Simulation summary

r2SCAN meta-GGA run on AlRuFeV [F-43m], iron-57 Mössbauer spectra finished: isomer shift against α-iron (Fe) = 0.12 mm/s, quadrupole splitting (Fe) = 0.00 mm/s
r2SCAN meta-GGA run on Bi2NiFeHf2 [I-42d], iron-57 Mössbauer spectra finished: isomer shift against α-iron (Fe) = 0.20 mm/s, quadrupole splitting (Fe) = 0.05 mm/s, field gradient Vzz (Fe) = 0.28 ×10²¹ V/m², field gradient's asymmetry (Fe) = 0.00
r2SCAN meta-GGA run on WFeP8 [P-31c], 57Fe Mössbauer spectrum finished: isomer shift against α-iron (Fe) = -0.03 mm/s, quadrupole splitting (Fe) = -0.20 mm/s, field gradient Vzz (Fe) = -1.18 ×10²¹ V/m², field gradient's asymmetry (Fe) = 0.00
r2SCAN+rVV10 run on C25H30Cl2FeN6O8 [P1], iron-57 Mössbauer spectra finished: isomer shift against α-iron (Fe) = 0.27 mm/s, quadrupole splitting (Fe) = 0.36 mm/s, field gradient Vzz (Fe) = 1.94 ×10²¹ V/m², field gradient's asymmetry (Fe) = 0.83